DFT results

Within r2SCAN+rVV10 with HSE06 band edges, I4/mmm Rb2HgO2(110) on F-43m GaP(110) is found to have a valence offset (film less substrate) of -2.06 eV and a conduction offset (film less substrate) of -0.877 eV. Fm-3m SnTe(110) on Pm-3m SrTiO3(110) was studied in r2SCAN+rVV10 with HSE06 band edges, where its valence offset (film less substrate) equals 3.33 eV and its conduction offset (film less substrate) equals 0.249 eV. Within r2SCAN+rVV10 with HSE06 band edges, Pm-3m BaSnO3(100) on Pm-3m BaZrO3(100) is found to have a valence offset (film less substrate) of -0.253 eV and a conduction offset (film less substrate) of -2.35 eV. Within r2SCAN+rVV10 with HSE06 band edges, Pnma Ca2Si(001) on Pca21 HfO2(110) is found to have a valence offset (film less substrate) of 5.08 eV and a conduction offset (film less substrate) of -0.287 eV. the rock-salt MgO (100)/orthorhombic PtGeSe (010) heterojunction was studied in r2SCAN+rVV10 with HSE06 band edges, where its valence offset (film less substrate) equals -0.772 eV and its conduction offset (film less substrate) equals 5.02 eV. Within r2SCAN+rVV10 with HSE06 band edges, the rhombohedral GaF₃ (01-12)/hexagonal ZnO (10-10) heterojunction is found to have a valence offset (film less substrate) of -4.40 eV and a conduction offset (film less substrate) of 0.840 eV. Within r2SCAN+rVV10 with HSE06 band edges, the tetragonal LiOH (001)/ferroelectric orthorhombic ZrO₂ (100) heterojunction is found to have a valence offset (film less substrate) of -0.113 eV and a conduction offset (film less substrate) of 0.573 eV. Within r2SCAN+rVV10 with HSE06 band edges, the monoclinic HfZrO₄ (001) [ferroelectric hafnia (100)]/tetragonal BaWO₄ (101) heterojunction is found to have a valence offset (film less substrate) of -0.453 eV and a conduction offset (film less substrate) of -0.949 eV. the columbite CaNb₂O₆ (110)/monoclinic La₂Si₂O₇ (011) heterojunction was studied in r2SCAN+rVV10 with HSE06 band edges, where its valence offset (film less substrate) equals -1.32 eV and its conduction offset (film less substrate) equals -2.99 eV. the tetragonal CuGaSe₂ (101)/rhombohedral Al₂O₃ (01-12) heterojunction was studied in r2SCAN+rVV10 with HSE06 band edges, where its valence offset (film less substrate) equals 3.20 eV and its conduction offset (film less substrate) equals -3.63 eV. I4/mmm Na4OI2(001) on Fd-3m Si(111) was studied in r2SCAN+rVV10 with HSE06 band edges, where its valence offset (film less substrate) equals -1.49 eV and its conduction offset (film less substrate) equals 1.12 eV. the trigonal SrSb₂O₆ (11-20)/trigonal SrGeTeO₆ (11-20) heterojunction was studied in r2SCAN+rVV10 with HSE06 band edges, where its valence offset (film less substrate) equals 0.102 eV and its conduction offset (film less substrate) equals -0.290 eV.